{"formula": "HfO2", "sg": "Pca21", "case": "W_Hf, spin-polarized, total moment 3 μB at charge state -1 and 2 μB at charge state -2", "xc": "HISS", "remark": "one charge is never the lowest (negative U)", "mass-weighted displacement ΔQ between the charge states (-1/-2) [amu^½ Å]": 4.44, "largest displacement of an atom between the charge states (-1/-2) [Å]": 0.30}
{"formula": "4H-SiC", "sg": "P63mc", "case": "C_i–C_i complex, spin-polarized, total moment 0 μB at charge state +2 and 1 μB at charge state +1", "xc": "HSE06", "mass-weighted displacement ΔQ between the charge states (+2/+1) [amu^½ Å]": 0.79, "largest displacement of an atom between the charge states (+2/+1) [Å]": 0.10}
{"formula": "Si", "case": "Al_Si–In_Si complex, spin-polarized, total moment 0 μB at charge state 0 and 1 μB at charge state -1", "xc": "DD-r2SCAN", "mass-weighted displacement ΔQ between the charge states (0/-1) [amu^½ Å]": 1.79, "largest displacement of an atom between the charge states (0/-1) [Å]": 0.15}
{"formula": "α-Al2O3", "sg": "R-3c", "case": "Si_Al–H_i complex, spin-polarized, total moment 0 μB at charge state +2 and 1 μB at charge state +1", "xc": "HISS", "remark": "it has rearranged away from the named sites; one charge is never the lowest (negative U); the pair isn't bound at some charges", "mass-weighted displacement ΔQ between the charge states (+2/+1) [amu^½ Å]": 2.18, "largest displacement of an atom between the charge states (+2/+1) [Å]": 1.02}